First-principles data

Compound, Symmetry, Case, Theory, Remark, Result
BeGaAlTe4, I-4, -, r2SCAN meta-GGA, -, r2SCAN-calculated ε_inf 7.98
Sr3Al2As4, #15, -, r²SCANh, -, magnetic moment 0.0 μB per atom
MgScAlO4, R3m, (10-11) surface, r2SCAN meta-GGA, -, γ_surf 1.3 J/m²
Li2NiMn(PO4)2, #26, -, r²SCAN+U, -, magnetic moment 0.2 μB per atom
murdochite-type Mg6MnO8, -, -, Boltzmann equation in r²SCAN+U, without scattering by spins, "κ_lat anisotropy ratio (max/min) at room temperature from BTE calculations using r2SCAN with a Hubbard U correction 1.00; r2SCAN+U BTE phonon thermal conductivity κ_ph in the direction of poorest heat conduction at room temperature 16.91 W/m·K; κ_l,avg at room temperature from r²SCAN+U 16.9 W/m·K"
Ga3AlSe4, #186, -, HSE06 with independent particles, -, "electronic dielectric constant ε_∞ (HSE06, IPA) 6.53; absorption coefficient α at λ = 193 nm from the HSE06 band structure 150.41 per μm"
AgGa3As2Se2, P-4m2, -, r2SCAN meta-GGA, -, calculated smallest direct gap 0.42 eV
Ti3Si, P42/n, -, r2SCAN meta-GGA, -, ΔE_f -0.5 eV per atom